Simulation summary

## Pb2SnSTe2 (space group Cm)
r2SCAN results
m_h* (harmonic average over directions): 0.171 m_e

## Cd2InGa3O8 (space group R-3m)
PBE results
remark: doubtful
m_h* (harmonic average over directions): 2.619 m_e

## V4Co4SnSi3 (space group P-43m)
mBJ results
m_h* (harmonic average over directions): 1.665 m_e

## ScZnAlO4 (space group R3m)
revPBE results
remark: doubtful
m_h* (harmonic average over directions): 1.964 m_e

## 3R-MoSe2
LDA results
m_h* (harmonic average over directions): 0.876 m_e
experiment: MoSe2 (phase not stated): hole mass = 0.75 m_e (monolayer, spin-resolved, heavier of two spin-split valence bands)

## Hf3S4Se2 (space group Cm), freestanding sheet, 2L
PBE+D3(BJ) results
m_h* (harmonic average over directions): 0.215 m_e

## GeBi2Te4 (space group R3m)
rev-vdW-DF2 results
m_h* (harmonic average over directions): 0.287 m_e

## ZrNCl (space group R-3m), freestanding sheet, 1 ML
r²SCAN+rVV10 results
m_h* (harmonic average over directions): 2.304 m_e

## ordered W0.5Mo0.5O3 (space group Cmm2)
LAK results
remark: doubtful
m_h* (harmonic average over directions): 1.776 m_e

## SrCaPCl (space group P4/mmm)
revPBE+D3(BJ) results
m_h* (harmonic average over directions): 0.199 m_e

## Sb2SeSI2 (space group Pmn2_1)
r2SCAN results
m_h* (harmonic average over directions): 0.745 m_e

## WMoSSe3 (space group Cm), sheet, 1 layer
PBE+D3(BJ) results
m_h* (harmonic average over directions): 0.551 m_e

## YSc2Al2N5 (space group C2/m)
PBE results
m_h* (harmonic average over directions): 0.419 m_e

## Ga4Al2As5P (space group P1)
PBEsol results
m_h* (harmonic average over directions): 0.187 m_e
mixing energy relative to Ga2AlP3 and Ga2AlAs3 in the Cc structure: 3.614 meV atom⁻¹

## ordered Sn0.5Si0.5O2 (space group C222_1)
LDA results
m_h* (harmonic average over directions): 3.144 m_e

## TiBr4 (space group P2/c)
PBE+D3(BJ) results
remark: doubtful
m_h* (harmonic average over directions): 0.843 m_e